First-principles data

With r²SCAN, we obtain for TiNb$_3$Co$_4$Ni$_2$Al$_2$ in Cm, No. 8 a crystal density of 7.768 g/cm^3, a nearest-neighbor distance averaged over all atoms of 2.466 Å, a cell parameter a of 8.454 Å, a lattice parameter b of 5.501 Å, a unit-cell edge length c of 7.066 Å and an angle between the a and c axes of the conventional cell of 107.3 deg.